Formula; Case; Theory; Remark; Result
CH3C(CH2)CH2 adsorbed on Mo(110); -; rev-vdW-DF2; this method missed its lab check; formation energy w.r.t. CH4(g) + H2(g) 1.50 eV
O monovacancy close to the am-Al2O3/beta-Ga2O3(-201) heterointerface; 4.4 Å into the amorphous Al2O3 from interface 2, at a site bonded to 3 Al, Fermi level at the VBM of β-Ga2O3, against O2 molecules; DFT-HSE06; "one site in one model; not checked against measurements"; "E_f (q = +1) 1.98 eV; E_f (q = 0) 6.57 eV"
Ru(0001) with adsorbed CH3C(CH)O; -; optB88-vdW//rev-vdW-DF2; the same calculation in rev-vdW-DF2 missed its lab check; formation energy referenced to gas-phase CH4, H2O and H2 2.02 eV
Rh(CO)3 adsorbed on the Rh(111) surface precovered with 4.0 × 10^14 O atoms/cm²; A = 1.01 nm²; optB88-vdW//rev-vdW-DF2; "the same calculation in rev-vdW-DF2 missed its lab check on clean surfaces; the layer rearranges into a higher form than its reference, and a lower one may exist; the search may have missed a lower arrangement of the layer"; "reaction energy to form it from solid rhodium and gaseous CH4, H2O and H2 3.72 eV; ΔΔE_ads vs. clean surface (positive = weaker binding) 0.53 eV"
MoO(HCl)(NH)Cl3 adsorbed on Mo/N-terminated β-Mo2N(001); -; r2SCAN+rVV10//rev-vdW-DF2; "the same calculation in rev-vdW-DF2 missed its lab check; may include the slab's own magnetism; some starts fell apart, so it may be short-lived"; formation energy w.r.t. Mo(s) + HCl(g) + NH3(g) + H2O(g) + H2(g) -5.93 eV
one absorbed water molecule (undissociated or split into a hydroxyl pair) in amorphous InGaZnO4 prepared at a cooling rate of 3 K/ps; mean over sites beside voids, Fermi level at the conduction band minimum, against water vapour; DFT-r2SCAN; "a learned potential made the glass; not checked against measurements, and a related check on crystals missed; without dispersion"; "formation energy (charge 0, as two hydroxyls) -1.18 eV; formation energy (charge 0, as a whole molecule) -0.57 eV"
Al(C2H5)Cp adsorbed on Al-terminated Al3Ta(110); -; rev-vdW-DF2; this method missed its lab check; formation energy, ΔE_form, using solid Al, CH4 gas and H2 gas as references 6.16 eV
CH2CNCH adsorbed on Al/Ir-terminated IrAl(110); -; RPBE//rev-vdW-DF2; the same calculation in rev-vdW-DF2 missed its lab check; formation energy referenced to gas-phase CH4, NH3 and H2 5.41 eV
interstitial N2 in a-InGaZnO with In:Ga:Zn = 1:1:4; mean of sites neighboring voids, εF at the CBM, chemical potential set by N2 gas; DD-PBE0; "a learned potential made the glass; not checked against measurements; without dispersion"; E_f (q = 0) 1.18 eV
Ti(CH3CH(CH2)CH3)Br3 adsorbed on Al-terminated Al3Ti(110); -; RPBE//rev-vdW-DF2; the same calculation in rev-vdW-DF2 missed its lab check; reaction energy to form it from solid titanium and gaseous HBr, CH4 and H2 -0.97 eV
SiI adsorbed on the NiSi (010) facet terminated by nickel and silicon (b axis shortest, c axis longest); -; rev-vdW-DF2; this method missed its lab check; formation energy referenced to gas-phase SiH4, HI and H2 -1.90 eV
one added water molecule (whole or as two hydroxyls) in amorphous In-Ga-Zn oxide (In:Ga:Zn = 10:1:1); at a site beside a void where it rests at charge 0 as two hydroxyls, with O bonded to In at 2.12 Å, In at 2.29 Å, In at 2.30 Å, and O bonded to In at 2.09 Å, In at 2.14 Å, Fermi level at the conduction band minimum, against water vapour; DD-PBE0; "a learned potential made the glass; not checked against measurements, and a related check on crystals missed; without dispersion; one site in one model"; E_f (q = 0) -1.01 eV
hole-induced peroxide defect (self-trapped holes, net charge +2) in amorphous In-Ga-Zn oxide of atomic ratio In:Ga:Zn = 2:3:1; on atoms within a few Å of an O site at the top of the valence band, originally bonded to Ga at 1.90 Å, Zn at 1.96 Å, In at 2.09 Å, Fermi level at the conduction band minimum, against the perfect film; DD-PBE0; "a learned potential made the glass; not checked against measurements, and a related check on crystals missed; one site in one model"; E_f (q = +2) 4.57 eV
CH3CH2CH2 adsorbed on θ-CuAl2(001) with Al termination; -; optB88-vdW//rev-vdW-DF2; the same calculation in rev-vdW-DF2 missed its lab check; formation energy w.r.t. CH4(g) + H2(g) 1.34 eV
PO adsorbed on the Al/Rh-terminated RhAl(110) surface; -; RPBE//rev-vdW-DF2; the same calculation in rev-vdW-DF2 missed its lab check; formation energy referenced to gas-phase H2O, PH3 and H2 -0.75 eV
Ti(HN(CH3)2)(N(CH3)2)N adsorbed on N/Ti-terminated TiN(100); -; r2SCAN+rVV10//rev-vdW-DF2; the same calculation in rev-vdW-DF2 missed its lab check; reaction energy to form it from solid titanium and gaseous CH4, NH3 and H2 1.51 eV
Al(N(CH3)2)3Cl adsorbed on Al-terminated RuAl(100); -; RPBE//rev-vdW-DF2; the same calculation in rev-vdW-DF2 missed its lab check; formation energy w.r.t. Al(s) + CH4(g) + NH3(g) + HCl(g) + H2(g) 3.81 eV
P2 on δ-Ni2Si(100), Ni-terminated, in the b < a < c axis setting; -; RPBE//rev-vdW-DF2; the same calculation in rev-vdW-DF2 missed its lab check; formation energy w.r.t. PH3(g) + H2(g) -1.43 eV
F on O's site in amorphous In-Ga-Zn oxide (In:Ga:Zn = 1:4:1); at an O site originally bonded to Ga at 1.88 Å, Ga at 1.89 Å, Ga at 2.00 Å, Fermi level at the conduction band minimum, against ½F2 and ½O2; DD-PBE0; "a learned potential made the glass; not checked against measurements; one site in one model; may include the glass's own relaxation; includes a lasting rearrangement of the glass"; E_f (q = +1) 0.14 eV
SiCl2SiCl3 adsorbed on Si-terminated hexagonal MoSi2(10-11); -; rev-vdW-DF2; this method missed its lab check; formation energy referenced to gas-phase HCl, SiH4 and H2 -4.91 eV
CCCH2CH2CCHCH2CH2 ring adsorbed on Ir(211); -; optB88-vdW//rev-vdW-DF2; the same calculation in rev-vdW-DF2 missed its lab check; formation energy w.r.t. CH4(g) + H2(g) 5.69 eV
N on O's site in amorphous In-Ga-Zn oxide (In:Ga:Zn = 2:1:3); at an O site originally bonded to Zn at 1.98 Å, Zn at 2.08 Å, In at 2.17 Å, In at 2.22 Å, Fermi level at the conduction band minimum, against ½N2 and ½O2; DFT-HSE06; "a learned potential made the glass; not checked against measurements, and a related check on crystals missed; a single hole may be bound too weakly; one site in one model"; E_f (q = 0) 4.88 eV
nitrogen incorporated in place of oxygen in an amorphous oxide of In, Ga and Zn in the atomic ratio 2:1:2; EF at CBM, vs. ½N2 and ½O2, original O-site coordination: 1 Zn (1.97 Å) + 2 In (2.04, 2.09 Å); HSE06 (relaxed in HSE06); "a learned potential made the glass; not checked against measurements, and a related check on crystals missed; one site in one model"; "E_f (q = +1) 5.39 eV; E_f (q = 0) 4.60 eV; E_f (q = -1) 4.49 eV"
cyclo[CCCHCHCH](ads) on Mo3Si(110), Si-terminated; -; r2SCAN+rVV10//rev-vdW-DF2; the same calculation in rev-vdW-DF2 missed its lab check; formation energy w.r.t. CH4(g) + H2(g) 6.66 eV
adsorbed SiN(C(CH3)(NCH3))(CH3) on the Si-terminated CoSi2(111) surface; -; RPBE//rev-vdW-DF2; the same calculation in rev-vdW-DF2 missed its lab check; formation energy with CH4(g), NH3(g), SiH4(g) and H2(g) as reference species 4.07 eV
fluorine incorporated in place of oxygen in an amorphous oxide of In, Ga and Zn in the atomic ratio 2:2:1; in place of an O atom that was bonded to Ga at 1.83 and 1.99 Å and In at 2.14 Å, Fermi level at the bottom of the conduction band, with 1/2 F2 and 1/2 O2 as references; DD-PBE0; "a learned potential made the glass; not checked against measurements; one site in one model"; "E_f (q = +1) -0.58 eV; E_f (q = -1) 0.33 eV"
Ni(cyclo[C(CHCH3)CHCHCHCH])(EtCp) adsorbed on Ni(111); -; optB88-vdW//rev-vdW-DF2; the same calculation in rev-vdW-DF2 missed its lab check; formation energy, ΔE_form, using solid Ni, CH4 gas and H2 gas as references 12.04 eV
Cl interstitial in 1:1:2 (In:Ga:Zn) amorphous In-Ga-Zn oxide; at a site where it rests at charge -1 as a chloride ion, with Cl bonded to Zn at 2.46 Å, Zn at 2.56 Å, Zn at 2.61 Å, In at 2.72 Å, Fermi level at the conduction band minimum, against ½Cl2; DFT-r2SCAN; "a learned potential made the glass; not checked against measurements; one site in one model"; E_f (q = -1) -0.94 eV
F interstitial in 1:3:6 (In:Ga:Zn) amorphous In-Ga-Zn oxide; site where it relaxes to a fluoride ion in the -1 charge state, d(F–Ga) = 1.95 Å, d(F–Zn) = 2.21, 2.33 Å, EF = EC, μ_F = ½E(F2); DD-PBE0; "a learned potential made the glass; not checked against measurements; one site in one model"; E_f (q = -1) -3.99 eV
Al(CH3)2 adsorbed on W(110); -; optB88-vdW//rev-vdW-DF2; "the same calculation in rev-vdW-DF2 missed its lab check; some starts fell apart, so it may be short-lived"; formation energy, ΔE_form, using solid Al, CH4 gas and H2 gas as references -0.37 eV
absorbed moisture (a single H2O, molecular or as two -OH groups) in amorphous indium-gallium-zinc oxide with a metal atom ratio of 4:1:1; at a site beside a void where it rests at charge 0 as two hydroxyls, with O bonded to In at 2.17 Å, In at 2.22 Å, In at 2.26 Å, and O bonded to In at 2.24 Å, In at 2.24 Å, Fermi level at the conduction band minimum, against water vapour; HISS; "a learned potential made the glass; not checked against measurements, and a related check on crystals missed; without dispersion; one site in one model; includes a lasting rearrangement of the glass"; E_f (q = 0) -1.10 eV
interstitial H near the interface of Al2O3 on GaN(0001); 0.6 Å into the amorphous Al2O3 from interface 1, the Ga face, (0001), of GaN against Al2O3, bonded to 1 O at charge +1, bonded to 1 Al at charge -1, Fermi level at the VBM of GaN, against H2 molecules; DFT-r2SCAN; "one site in one model; its depth differs with its charge; not checked against measurements"; "E_f (q = +1) -1.56 eV; E_f (q = -1) 3.19 eV"